Computed values

Ca₂GeSi (Amm2) was studied in r²SCAN, where its ΔHf equals -0.7 eV atom⁻¹.
Within r²SCAN+rVV10, Tm₂NdRb₃Se₆ (C2/m) is found to have a ΔHf of -2.0 eV atom⁻¹.
Within r²SCAN, AlZn₂IrLa (Imm2) is found to have a ΔHf of -0.6 eV atom⁻¹.
Within r²SCAN, Au₆MgGe (P4/mmm) is found to have a ΔHf of -0.1 eV atom⁻¹.
Mn2Pd8Al (C2/m) was studied in r²SCAN, where its ΔHf equals -0.5 eV atom⁻¹.
Within r²SCAN, Y₅SiS₄ (I4/m) is found to have a ΔHf of -2.0 eV atom⁻¹.
Au₄Sc₃Ge₂ (P6̄2m) was studied in r²SCAN, where its ΔHf equals -0.7 eV atom⁻¹.
Ir₃Mn (Pmmm) was studied in r²SCAN, where its ΔHf equals -0.2 eV atom⁻¹.
Within r²SCAN, AlCuZr (P6̄2m) is found to have a ΔHf of -0.5 eV atom⁻¹.
Within r²SCAN, YSe₂O₆ (P2₁/c) is found to have a ΔHf of -1.6 eV atom⁻¹.
La2YSb2 (P4/mbm) was studied in r²SCAN+rVV10, where its ΔHf equals -1.2 eV atom⁻¹.
Within r²SCAN, InPd₂Mg₂ (Fdd2) is found to have a ΔHf of -0.5 eV atom⁻¹.
Within r²SCAN, Al₈Pd₄Ca (I4/mmm) is found to have a ΔHf of -0.7 eV atom⁻¹.
Ga₃CuSr (I4mm) was studied in r²SCAN, where its ΔHf equals -0.4 eV atom⁻¹.
Fe₉HfSc₂ (R3̄m) was studied in r²SCAN, where its ΔHf equals -0.1 eV atom⁻¹.
Within r²SCAN, Y5Ge4 (Cmce) is found to have a ΔHf of -1.0 eV atom⁻¹.